Simulation summary

We ran r²SCAN+rVV10 on Mn2 O1 Se1 (space group I-42d) and found that its net magnetic moment is 0.00 μB per atom.
When Ba2 O6 Sn1 Th1 (space group C2/m) is calculated with r²SCAN, the net magnetic moment is 0.00 μB per atom.
We ran r²SCAN on Cl1 O4 W1 Y1 (space group C2/m) and found that its net magnetic moment is 0.00 μB per atom.
We ran r²SCAN on Be9 Ga2 Nb2 Ni6 (space group R-3m) and found that its net magnetic moment is 0.02 μB per atom.